tetragonal RbMgSb (P4/nmm), (1 0 0) surface, 17.0 Å film / r2SCAN+D3(BJ) / electron affinity: 2.2 eV
monoclinic HgIn2PbCl4 (C2/m), Sn(In) center, 1 in 6 / SevenNet-l3i5 (machine-learned potential) / substitution energy: 0.5 eV